compound & space group & method & remark & highest phonon wavenumber at q = 0 (without LO–TO splitting) [cm⁻¹] \\
\hline
Cs$_{3}$MgCl$_{5}$ & I4/mcm & SevenNet-l3i5+D3(BJ) (machine-learned potential) & without LO-TO splitting & 371 \\